DFT results

Crystal & Space group & Case & Theory & Remark & Result \\
\hline
monoclinic Al$_4$Co$_3$ & C2/m, monoclinic & - & PW91 & - & DOS within ~0.2 eV of E$_F$ 0.878 states/eV per atom \\
Co2PtSi6 & P-3m1 & (10-10) surface, 6.6 Å film & DFT (PBEsol) & - & DOS within ~0.2 eV of E$_F$ 0.501 states/eV per atom \\
CdNiSe2 & R3m & (11-20) surface, 4.1 Å film & DFT (PBEsol) & - & DOS within ~0.2 eV of E$_F$ 0.750 states/eV per atom; spin polarization near the Fermi level 19.69 %; largest atomic spin magnetic moment 0.423 μB \\
hexagonal iron monoantimonide (FeSb) & P6$_3$/mmc, hexagonal & (10-10) slab, 6.8 Å film & DFT (PBEsol) & - & DOS within ~0.2 eV of E$_F$ 1.555 states/eV per atom; spin polarization near the Fermi level -51.94 %; largest atomic spin magnetic moment 1.712 μB \\
CsCl-type CoBe(110) surface & - & 7.3 Å film & DFT (PBE) & - & DOS within ~0.2 eV of E$_F$ 1.037 states/eV per atom; spin polarization near the Fermi level -57.67 %; largest atomic spin magnetic moment 1.038 μB \\
NiCoS2 & P-3m1 & - & DFT (PBEsol) & - & DOS within ~0.2 eV of E$_F$ 0.862 states/eV per atom; average band velocity magnitude at E$_F$ 3.100 10⁵ m/s \\
monoclinic PdPtSi$_2$(010) surface & P2$_1$/m, monoclinic & 5.4 Å film & DFT (PBEsol) & - & DOS within ~0.2 eV of E$_F$ 0.426 states/eV per atom \\
orthorhombic ordered Zr$_{0.5}$Ti$_{0.5}$Si$_2$(010) surface & Amm2, orthorhombic & 7.2 Å film & r2SCAN meta-GGA & - & DOS within ~0.2 eV of E$_F$ 0.649 states/eV per atom \\
tetragonal Al$_4$CuPt(100) surface & I422, tetragonal & 12.2 Å film & DFT (PBEsol) & - & DOS within ~0.2 eV of E$_F$ 0.409 states/eV per atom \\
C40 TaSi2 & P6422 & - & vdW-DF2 & - & DOS within ~0.2 eV of E$_F$ 0.333 states/eV per atom \\
TiVO4 & Cmmm & (100) surface, 12.9 Å film & DFT (PBEsol) & - & DOS within ~0.2 eV of E$_F$ 0.291 states/eV per atom; spin polarization near the Fermi level 95.49 %; largest atomic spin magnetic moment 0.941 μB \\
cubic ordered Ta$_{0.25}$Nb$_{0.75}$(110) surface & Fm-3m, cubic & 9.4 Å film & r2SCAN+rVV10 & - & DOS within ~0.2 eV of E$_F$ 1.288 states/eV per atom \\
tetragonal Sn$_5$Li$_2$(100) surface & P4/mbm, tetragonal & 10.2 Å film & PBE+D3(BJ) & - & DOS within ~0.2 eV of E$_F$ 0.471 states/eV per atom \\
monoclinic CuNi(100) surface & C2/m, monoclinic & 4.0 Å film & DFT (PBEsol) & - & DOS within ~0.2 eV of E$_F$ 1.175 states/eV per atom; spin polarization near the Fermi level -61.48 %; largest atomic spin magnetic moment 0.451 μB \\
rock-salt TaC & Fm-3m & (110) surface, 11.0 Å film & DFT (PBEsol) & - & DOS within ~0.2 eV of E$_F$ 0.366 states/eV per atom \\
rhombohedral AuPd(11-20) surface & R-3m, rhombohedral & 5.6 Å film & DFT (PBE) & doubtful & DOS within ~0.2 eV of E$_F$ 0.960 states/eV per atom \\